crystal & symmetry & system & method & result & measured \\
\hline
copper(II) telluride & - & 2D form, +1% biaxial strain in its plane & DFT-r2SCAN & E_vac − E_F 4.60 eV & - \\
Al3NP2 & No. 156 & - & PET-OMat-S (machine-learned potential) & lowest q = 0 optical phonon frequency ν_opt (minus sign if imaginary) 90.25 cm^-1 & - \\
Ga4Al3Sb3As4 & R3m & - & DFT-r2SCAN & theoretical E_g 0.00 eV & - \\
ZrS2 & P21/c & - & GFN1-xTB (tight binding) & total-energy difference E − E_P42/nmc -50.35 meV per atom & - \\
Bi2Pt8Te & No. 123 & at 4.5 GPa & DFT-PBEsol & DOS within ~0.4 eV of E_F 0.417 states/eV per atom & - \\
magnesium metatitanate & No. 99 & at 2.5 GPa & GW (G0W0 from PBE) & theoretical E_g 4.42 eV & MgTiO3 (R-3) at ambient pressure: band gap 3.7 eV (298 K) \\
S3Se2Zn5 & No. 160 & -2.4% uniaxial strain along [1-100] & DFT (LDA) & electron effective mass 0.14 m0 & - \\
Fe3Pt2 & No. 123 & spins ferromagnetic & DFT-PBEsol & incompressibility 216 GPa & - \\